Calculated properties

HISS gives an O vacancy near the a-Al₂O₃/SnO(001) interface (6.1 Å from interface 2 in a-Al₂O₃, coordinated by 3 Al) (remark: one site in one model; one charge is only metastable; a lower structure may be missing; the same calculation in HSE06 missed its lab check) a transition level above valence band of SnO (+2/+1) of 1.41 eV.